Simulation summary

Task: estimate the transition-state theory on HSE06-D3(BJ)//r2SCAN+rVV10 result for the reaction O-Co(iPr-amd)* + HCOOH → O-Co(O2CH)* + HiPr-amd (co-reactant's ligand exchange; following O-H* + Co(iPr-amd)2 → O-Co(iPr-amd)* + HiPr-amd; the grafted Co is bonded to one O and one OH of the surface; iPr-amd = N,N'-diisopropylacetamidinato) on α-cristobalite SiO2(101) with 4.9 single Si-OH groups per nm² (1.63 nm² surface cell) (remark: r2SCAN+rVV10 missed its lab check on barriers; a lower path may exist; the products lie above the transition state; the reference surface isn't in its lowest form; the reference surface relaxed to a lower form).
Answer: log10 of the rate coefficient in s⁻¹ for crossing the barrier out of the adsorbed state at 100 °C 10.6, log10 of the rate coefficient in s⁻¹ for crossing the barrier out of the adsorbed state at 200 °C 11.1, log10 of the rate coefficient in s⁻¹ for crossing the barrier out of the adsorbed state at 300 °C 11.5 and log10 of the rate coefficient in s⁻¹ for crossing the barrier out of the adsorbed state at 400 °C 11.7